Co2AgAl (P3m1) (-1% uniaxial strain along [1-100]) was studied in DFT-PBEsol, where its calculated E_g equals 0.00 eV.

BeTe (P42/mnm) (+2% uniaxial strain along [110]) was studied in HISS+SOC, where its calculated E_g equals 2.55 eV. In the lab, unstrained BeTe (zinc blende, F-43m) shows a band gap of 2.8 eV (300 K, indirect, optical reflection).